Computed values

formula; system; method; remark; result
Ru(0001), with a quarter layer of O in hcp hollows (2×2); S atom (bonded to 2 H, and to Ru of the surface) of intact adsorbed H2S, coverage 0.99 per nm²; r2SCAN ΔSCF on r2SCAN+rVV10 geometries; -; core-level S 2p3/2 binding energy (from the Fermi level, calibrated to one measured line) 163.76 eV
clean Cu(111) surface; S atom (bonded to 3 Cu of the surface) of adsorbed atomic S, at a coverage of 1.14/nm²; RPBE ΔSCF on r2SCAN+rVV10 geometries; -; core-level S 2p3/2 binding energy (from the Fermi level, calibrated to one measured line) 160.79 eV
amorphous Al2O3 with a surface OH density of 7.2 nm⁻²; "S atom (bonded to O of the surface; accepting 2 H bonds from O) of adsorbed atomic S, at a coverage of 0.90/nm²"; PBEsol ΔSCF on r2SCAN+rVV10 geometries; "its lab check passed, but had no case like this; one small patch, and a learned potential made the glass; the surface is metastable, as it has a lower form; at best metastable, as a reacted form is lower; less sure, as electrons probably drifted into a level that the hole pulls down"; core-level S 2p3/2 binding energy (from the vacuum level of the adsorbate-free surface, calibrated to one measured line) 167.51 eV
hydroxylated monoclinic HfO2(-111) surface (2.3 terminal OH/nm², 2.3 bridging OH/nm²); "S atom (in ClOS; bonded to O and Cl, and to O of the surface) of reacted SOCl2 (split into ClOS (on Hf and O) and Cl (on Hf)), at a coverage of 0.76/nm²"; PBEsol ΔSCF on r2SCAN+rVV10 geometries; "its lab check passed, but had no case like this; other products may be lower; less sure, as electrons probably drifted into a level that the hole pulls down"; core-level S 2p3/2 binding energy (from the vacuum level of the adsorbate-free surface, calibrated to one measured line) 172.27 eV